Computed values

Q: What does r2SCAN meta-GGA give for AuSrSF (#129)?
A: The mh* (harmonic average over directions) is 0.799 m_0.

Q: What does rVV10 give for the indium aluminum chloride InAlCl₆ (#5)?
A: The lowest zone-center optical phonon frequency (negative if imaginary) is 76.20 cm⁻¹.

Q: What does PBEsol+U give for Hf2Ti2O (P4/mmm) (-1% uniaxial strain along [110])?
A: The calculated bandgap energy is 0.00 eV.

Q: What does WC give for AlNaAsH (#186) (+2% uniaxial deformation along [112̄0])?
A: The ΔE vs. the undeformed cell is 1.832 meV/atom and the uniaxial stress σ (positive in tension) is 1.643 GPa.